First-principles data

At the MACE-MPA-0 (machine-learned potential) level, ordered W0.5Mo0.5O3 (space group P4mm) (under biaxial strain of -1% in the (001) plane) shows a volume of 14.4 Å³/atom.
At the GFN1-xTB (tight binding) level, 4H-SiC (space group P63mc) (+1.5% biaxial strain in the (0001) plane, other dimensions held) shows an energy relative to the unstrained cell of 8.016 meV/atom and a mean in-plane stress, positive in tension of 7.338 GPa.
At the LDA level, AgCoO2 (space group P4/mmm) (remark: not the ground state) shows a net magnetic moment of 0.80 μB/atom.
At the GW (G₀W₀@PBE) level, ordered Mg0.75Cd0.25O (space group Pm-3m) shows a computed smallest direct gap of 4.908 eV.